First-principles data

LDA gives As-site Zn (Zn_As) (3-fold site) in orthorhombic As4Cd2Ge (Pnma, no. 62) (site fraction 1/16) a calculated electronic gap between occupied and empty levels of 0.000 eV.
HSE06 predicts that a neutral O interstitial in CsMnO6At (P312) (27-atom cell) has a calculated electronic gap between occupied and empty levels of 2.077 eV, a net magnetic moment of the simulation cell (spin only) of 11 μB and a largest atomic spin magnetic moment of 2.914 μB.
HSE06+D3(BJ) gives Mo-site Au (Au_Mo) in 2H-molybdenum diselenide (25% Au substitution) a calculated electronic gap between occupied and empty levels of 0.000 eV.
HSE06 predicts that P-site S (S_P) in orthorhombic AsIn4N2P (Pmm2, no. 25) (site fraction 1/4) has a calculated electronic gap between occupied and empty levels of 0.000 eV.
LDA predicts that a neutral Te monovacancy (V_Te) (next to 3 Mo) in orthorhombic MoSe2Te2W (Pmm2, no. 25) (24-atom host supercell) has a calculated electronic gap between occupied and empty levels of 0.043 eV.
PBEsol predicts that a neutral In-on-Sb antisite (site 1 of 2) in In5As2Sb3 (Cm) (30-atom cell) has a calculated electronic gap between occupied and empty levels of 0.000 eV.
r²SCAN gives Ga-site Ge (Ge_Ga) (site 4 of 4) in rhombohedral indium gallium phosphide In3Ga4P7 (R3m, no. 160) (site fraction 1/12) a calculated electronic gap between occupied and empty levels of 0.000 eV.
DSH gives Ga-site Li (Li_Ga) in beta-gallium selenide (site fraction 1/16) (remark: doubtful: the step to a band edge, which was taken from another method's bands, may not hold here) a calculated electronic gap between occupied and empty levels of 0.585 eV.
r2SCAN+D3(BJ)-ATM predicts that As substituting for S (site 8 of 8) in Hf2ZrTiS8 (P1) (1 in 16) has a calculated electronic gap between occupied and empty levels of 0.000 eV.
rVV10 predicts that In-site Zn (Zn_In) (site 3 of 3) in monoclinic ordered In0.75Ga0.25Se (Cm, no. 8) (site fraction 1/12) (remark: doubtful: it relaxed to a cell whose proportions differ from the given one's by over 8%) has a calculated electronic gap between occupied and empty levels of 0.000 eV.
HSE06 predicts that Te-site Sb (Sb_Te) (site 2 of 5) in monoclinic Ge5S3Sn3Te5 (Pm, no. 6) (20% Sb substitution) has a calculated electronic gap between occupied and empty levels of 0.000 eV.
WC gives monoclinic thallium copper hafnium selenide Tl2Cu2HfSe4 (C2/m, no. 12) a calculated electronic gap between occupied and empty levels of 0.153 eV.
WC gives Se-site As (As_Se) (site 2 of 3) in triclinic Pb7S4Se3 (P1, no. 1) (site fraction 1/6) a calculated electronic gap between occupied and empty levels of 0.000 eV.
r2SCAN-L predicts that Hg substituting for Al in RuAl2 (I4/mmm) (1 in 18) has a calculated electronic gap between occupied and empty levels of 0.000 eV.
r²SCAN gives zinc-blende InSb (F-43m) a calculated electronic gap between occupied and empty levels of 0.016 eV.
r2SCAN+D3(BJ)-ATM predicts that Cu2ZnGeTe4 (I-4) has a calculated electronic gap between occupied and empty levels of 0.052 eV.
r²SCAN gives SnGe7SeTe7 (P1) a calculated electronic gap between occupied and empty levels of 0.125 eV.
PBEsol predicts that P substituting for O (site 4 of 6) in In2CrMnO6 (P1) (1 in 18) has a calculated electronic gap between occupied and empty levels of 0.167 eV.
OFR2 gives Mg-site Ta (Ta_Mg) in orthorhombic magnesium tetraboride (Pnma, no. 62) (site fraction 1/8) a calculated electronic gap between occupied and empty levels of 0.000 eV.
M05 gives In-site Pb (Pb_In) in tetragonal lithium indium aluminum selenide Li2InAlSe4 (I-42m, no. 121) (site fraction 1/4) a calculated electronic gap between occupied and empty levels of 0.000 eV.
HSE06+D3(BJ) gives a neutral Nb monovacancy (V_Nb) in monoclinic BrCl2NbO (C2, no. 5) (30-atom host supercell) a calculated electronic gap between occupied and empty levels of 1.721 eV, a net magnetic moment of the simulation cell (spin only) of 1 μB and a largest atomic spin magnetic moment of 0.556 μB.
r2SCAN50 gives monoclinic IrO8S2 (C2/m, no. 12) a calculated electronic gap between occupied and empty levels of 5.080 eV and a largest atomic spin magnetic moment of 0.679 μB.
LDA predicts that a neutral In monovacancy (V_In) (site 5 of 7) in monoclinic AsGaIn7P7 (Pm, no. 6) (32-atom host supercell) has a calculated electronic gap between occupied and empty levels of 0.000 eV.
BEEF-vdW predicts that neutral Li in an interstitial position (Li_i) in monoclinic As5GaIn5Sb (Cm, no. 8) (36-atom host supercell) has a calculated electronic gap between occupied and empty levels of 0.000 eV.
r2SCAN+D3(BJ)-ATM gives As-site Se (Se_As) (site 4 of 4) in monoclinic As4GaIn7Sb4 (Pm, no. 6) (site fraction 1/8) a calculated electronic gap between occupied and empty levels of 0.000 eV.
HSE06 predicts that Ti-site W (W_Ti) in hexagonal trititanium aluminide (P63/mmc, no. 194) (site fraction 1/18) has a calculated electronic gap between occupied and empty levels of 0.000 eV.
r²SCAN predicts that Bi-site Fe (Fe_Bi) in trirutile-type Bi2MgO6 (site fraction 1/8) has a calculated electronic gap between occupied and empty levels of 0.192 eV.
PBEsol gives Co substituting for As in CdAs2 (I4122) (1 in 16) a calculated electronic gap between occupied and empty levels of 0.000 eV.
PBEsol predicts that a neutral Ga-on-As antisite (Ga_As) (next to 4 Ga) in tetragonal As3BGa2 (I-4m2, no. 119) (54-atom host supercell) has a calculated electronic gap between occupied and empty levels of 0.000 eV.
DD-r2SCANH gives a neutral Ni monovacancy (V_Ni) in orthorhombic scandium nickel aluminum oxide ScNiAlO4 (Imma, no. 74) (28-atom host supercell) (remark: not the ground state; doubtful: the k-mesh, or the interpolation on it, may be too coarse) a calculated electronic gap between occupied and empty levels of 0.603 eV.
HSE06 gives O-site Cl (Cl_O) (site 3 of 4) in triclinic copper niobium oxide Cu3Nb2O8 (P-1, no. 2) (12.5% Cl substitution) (remark: not the ground state) a calculated electronic gap between occupied and empty levels of 0.895 eV, a net magnetic moment of the simulation cell (spin only) of 2 μB and a largest atomic spin magnetic moment of 0.764 μB.
PBEsol predicts that As-site Si (Si_As) in orthorhombic Al3As2Ga3Sb4 (Pmm2, no. 25) (site fraction 1/8) has a calculated electronic gap between occupied and empty levels of 0.000 eV.